Computed values

Calculations on TiRuFeGe (space group F-43m) with TASK (remark: doubtful) yield a CBM effective mass of 1.14 m0.

With r2SCAN+rVV10, we obtain for LaO$_{6}$PtSb (space group #149) a CBM effective mass of 2.89 m0.